{"compound": "Ca₃Cu₇Ga₂", "space_group": "R3̄m", "method": "r2SCAN meta-GGA", "lightness (L*)": 86, "a* value": -2, "colour coordinate b*": 10, "CIE 1976 a,b chroma": 10}
{"compound": "Sc₂ZnAl₃", "space_group": "Pmm2", "method": "r2SCAN meta-GGA", "lightness (L*)": 76, "a* value": 2, "colour coordinate b*": 4, "CIE 1976 a,b chroma": 5}
{"compound": "Sr₂Zn₃AlSi₄", "space_group": "P4̄m2", "method": "r2SCAN meta-GGA", "lightness (L*)": 75, "a* value": 0.00, "colour coordinate b*": -5, "CIE 1976 a,b chroma": 5}
{"compound": "BaAu₃Si", "space_group": "R3m", "method": "r2SCAN meta-GGA", "lightness (L*)": 72, "a* value": 11, "colour coordinate b*": 9, "CIE 1976 a,b chroma": 15}
{"compound": "La2RuIr3Si4", "space_group": "P-4m2", "method": "r2SCAN meta-GGA", "lightness (L*)": 75, "a* value": 0.00, "colour coordinate b*": 2, "CIE 1976 a,b chroma": 2}
{"compound": "CuPd₅Se₈", "space_group": "F4̄3m", "method": "r2SCAN meta-GGA", "lightness (L*)": 80, "a* value": 0.00, "colour coordinate b*": 1, "CIE 1976 a,b chroma": 1}
{"compound": "YCoSi₃", "space_group": "I4mm", "method": "r2SCAN meta-GGA", "lightness (L*)": 80, "a* value": 0.00, "colour coordinate b*": 1, "CIE 1976 a,b chroma": 1}
{"compound": "Sc₄TiN₄", "space_group": "I4/m", "method": "r2SCAN meta-GGA", "lightness (L*)": 56, "a* value": -1, "colour coordinate b*": 2, "CIE 1976 a,b chroma": 2}
{"compound": "Y2RuPt3Si4", "space_group": "P-4m2", "method": "r2SCAN meta-GGA", "lightness (L*)": 75, "a* value": 1, "colour coordinate b*": 5, "CIE 1976 a,b chroma": 5}
{"compound": "NiSiAsP₂", "space_group": "Cm", "method": "r2SCAN meta-GGA", "lightness (L*)": 73, "a* value": -3, "colour coordinate b*": 2, "CIE 1976 a,b chroma": 3}
{"compound": "KAuTe", "space_group": "P6₃/mmc", "method": "r²SCAN+rVV10", "lightness (L*)": 56, "a* value": 1, "colour coordinate b*": -3, "CIE 1976 a,b chroma": 3}
{"compound": "ScMg2Au3", "space_group": "P4/mmm", "method": "r2SCAN meta-GGA", "lightness (L*)": 85, "a* value": 3, "colour coordinate b*": 9, "CIE 1976 a,b chroma": 9}
{"compound": "CaYCuSi₃", "space_group": "Fmmm", "method": "r2SCAN meta-GGA", "lightness (L*)": 75, "a* value": -6, "colour coordinate b*": 8, "CIE 1976 a,b chroma": 10}
{"compound": "LaPd₂Al₃", "space_group": "Cmcm", "method": "r2SCAN meta-GGA", "lightness (L*)": 79, "a* value": -3, "colour coordinate b*": 6, "CIE 1976 a,b chroma": 7}
{"compound": "Ti₂CuAl₃", "space_group": "R3̄m", "method": "r2SCAN meta-GGA", "lightness (L*)": 78, "a* value": -1, "colour coordinate b*": 5, "CIE 1976 a,b chroma": 5}
{"compound": "Ca₂BiAs", "space_group": "P4/mmm", "method": "r²SCAN+rVV10", "lightness (L*)": 83, "a* value": -2, "colour coordinate b*": 31, "CIE 1976 a,b chroma": 31}
{"compound": "SrPtCu₂", "space_group": "Pmmn", "method": "r2SCAN meta-GGA", "lightness (L*)": 77, "a* value": 2, "colour coordinate b*": 2, "CIE 1976 a,b chroma": 3}
{"compound": "ZnGeAsP", "space_group": "R3m", "method": "r2SCAN meta-GGA", "lightness (L*)": 65, "a* value": 1, "colour coordinate b*": -2, "CIE 1976 a,b chroma": 2}
{"compound": "Hf4Rh7Si6", "space_group": "Im-3m", "method": "r2SCAN meta-GGA", "lightness (L*)": 77, "a* value": 6, "colour coordinate b*": -1, "CIE 1976 a,b chroma": 6}
{"compound": "Mg₄Ni₃Sn₈", "space_group": "P4̄m2", "method": "r2SCAN meta-GGA", "lightness (L*)": 86, "a* value": 0.00, "colour coordinate b*": 3, "CIE 1976 a,b chroma": 3}
{"compound": "Y₂InAs", "space_group": "Cmcm", "method": "r²SCAN+rVV10", "lightness (L*)": 68, "a* value": 3, "colour coordinate b*": -1, "CIE 1976 a,b chroma": 3}
{"compound": "SmAgPb", "space_group": "P6₃mc", "method": "r2SCAN meta-GGA", "lightness (L*)": 78, "a* value": 0.00, "colour coordinate b*": 5, "CIE 1976 a,b chroma": 5}
{"compound": "BaSr₃Au₃", "space_group": "Cmcm", "method": "r2SCAN meta-GGA", "lightness (L*)": 82, "a* value": 2, "colour coordinate b*": -2, "CIE 1976 a,b chroma": 3}
{"compound": "Ca₂Ag₄Zn₃Ga", "space_group": "P4̄m2", "method": "r2SCAN meta-GGA", "lightness (L*)": 93, "a* value": -1, "colour coordinate b*": 5, "CIE 1976 a,b chroma": 5}